DFT results

crystal	space group	system	functional	remark	result
Hf₃Ge₄	Cmcm	-	DFT-r2SCAN	-	cell volume per atom 18.2 Å³ per atom
CoAu₇	I4/mmm	on the lattice of CoPd7	DFT-PBEsol	-	average nearest-neighbour interatomic distance 2.673 Å; average Au-site bond length (12 nearest neighbors) 2.719 Å
TiNb₂Ru₄Al	R3̄m	+1% biaxial strain in the (0001) plane	r2SCAN+D3(BJ)-ATM	-	cell volume per atom 14.9 Å³ per atom
MoO₃	Cmcm	-0.8% biaxial strain in the (100) plane	DFT (LDA)	-	strain energy 1.155 meV/atom; mean in-plane stress (negative in compression) -1.946 GPa
ordered VS₀.₅Se₁.₅	Pmn2₁	+3% biaxial strain in the (001) plane	rev-vdW-DF2	-	cell volume per atom 19.9 Å³ per atom
SbAs3Se6	P21/m	+1.6% uniaxial strain along [100]	PET-OMAD-S+D3(BJ) (machine-learned potential)	-	strain energy 0.955 meV/atom; σ (uniaxial, tension positive) 0.859 GPa
PtAg₃	Pm3̄m	-	RPA@r2SCAN	-	enthalpy of formation 0.01 eV per atom
Co3Ru4Cu5	P3m1	-	DFT-r2SCAN	-	mass per unit volume 10.12 g/cm^3; average nearest-neighbour interatomic distance 2.535 Å; a 2.608 Å; unit cell dimension c 25.06 Å; average Ru-site bond length (12 nearest neighbors) 2.617 Å
MgZrNi₄	F4̄3m	-	SevenNet-l3i5 (machine-learned potential)	-	G_Hill 53.48 GPa; Hill Young's modulus E_H 145.1 GPa; elastic stiffness constant C11 223.4 GPa; elastic stiffness constant C12 142.1 GPa; elastic stiffness constant C44 64.26 GPa; Hill-averaged Poisson ratio 0.357
icosahedral boron arsenide (B₆As)	-	-	DFT-r2SCAN	-	enthalpy of formation -0.21 eV per atom
Sn3GeO8	Immm	-2.4% biaxial strain in the (001) plane, other dimensions held	DFT-PBEsol	-	median photon energy of the optical transitions 9.280 eV; strain energy 26.72 meV/atom; mean in-plane stress (negative in compression) -15.93 GPa
Sc₂Fe₂Al	Immm	-	DFT-PBEsol	without LO-TO splitting	highest Γ-point phonon frequency 362 1/cm